When La16Ni7MnIr8O48 in P-1 is calculated with r²SCAN+U, the energy of formation is -2.5 eV per atom.

When Al2S3 in R-3m is calculated with vdW-DF-cx, the energy of formation is -1.1 eV per atom. Experimentally, Al2S3 (P61) has a formation enthalpy of -172.9 kcal/mol (298 K, combustion microbomb calorimetry).

We ran r2SCAN meta-GGA on TiMo₄ in I4/m, tetragonal and found that its energy of formation is -0.1 eV per atom.

When Ra3Te2O9 in P63/mmc is calculated with r2SCAN meta-GGA, the energy of formation is -2.1 eV per atom.

When Pd₂Sc₂O₇ in Fd3̄m, cubic (no spin) is calculated with HSE06 hybrid DFT, the energy of formation is -1.9 eV per atom.

We ran r²SCAN+rVV10 on Hf₄In₅Al in Cmmm, orthorhombic and found that its energy of formation is -0.2 eV per atom.

When Hf₄N₃ in R3̄m, rhombohedral is calculated with r2SCAN meta-GGA, the energy of formation is -1.7 eV per atom.

When Ti₃Si in P4₂/n, tetragonal (no spin) is calculated with r2SCAN meta-GGA, the energy of formation is -0.5 eV per atom.

When La₂Cu₃In₅ in Ibam, orthorhombic is calculated with r2SCAN meta-GGA, the energy of formation is -0.4 eV per atom.

When Hf₇Zn₆ in I4/mmm, tetragonal is calculated with r2SCAN meta-GGA, the energy of formation is -0.2 eV per atom.

We ran r²SCANh on Ce3Zr5O16 in C222 and found that its energy of formation is -3.7 eV per atom.

When Te3SeO8 in P-1 is calculated with r²SCAN+D4, the energy of formation is -1.0 eV per atom.